DFT results

Zr₂TiZn₃, (101) film, ≈12-Å-thick layer, film plane {310} in the underlying cubic frame, outermost Zn exchanged for Cd | PBEsol | calculated band gap Eg: 0.00 eV
orthorhombic NbWMo₂Se₈ in No. 44, neutral Se-site vacancy (site 3 of 4), simulation box of 24 atoms | r2SCAN+rVV10 | mean outward relaxation of the nearest neighbours around the defect: -0.026 Å | largest displacement of a host atom: 0.041 Å
trigonal Hf₃RhCo₂Al₃ in No. 157, neutral Al-site vacancy, 27-atom host supercell, chemical potentials taken from the elemental phases | PET-OMat-S (machine-learned potential) | defect formation energy: 2.36 eV
BaAuGe in P213, Cd substituting for Au, 1 in 8 | r²SCAN | unit-cell edge length a: 6.973 Å | doped-site bond distance d_avg, averaged over the 3 nearest neighbours: 2.637 Å | change in average atomic volume: 1.430 %
orthorhombic CaThBr₆ in No. 51, Th-site Ce, 25% Ce doping | r2SCAN+D3(BJ) | calculated largest gap near EF: 0.391 eV | calculated energy gap between occupied and unoccupied states: 0.391 eV
IrNiPd4 in Amm2 | PET-OMat-S (machine-learned potential) | G_VRH: 48.83 GPa | E_Hill: 134.9 GPa | highest zone-center phonon frequency of the computed cell: 224.4 1/cm | energy relative to the composition-weighted average of IrNi₅ and IrPd₅ in their Amm2 forms: 29.51 meV per atom | Poisson's ratio νH in the Hill approximation: 0.381 | polycrystalline longitudinal sound velocity: 4.444 km/s
Cs2MgBr2Cl2 in I4/mmm | PBEsol | volume per atom: 32.5 Å³/atom
cubic Mn₃Fe₈Si₅ in No. 221, neutral Si-site vacancy (site 3 of 3), simulation box of 32 atoms | optPBE-vdW | DOS near EF (about ±0.4 eV): 0.684 states/eV per atom | spin polarisation of the electronic states near the Fermi level: 66.01 % | total magnetization of the cell: 14.02 Bohr magnetons | max. atomic spin moment ms: 2.347 Bohr magnetons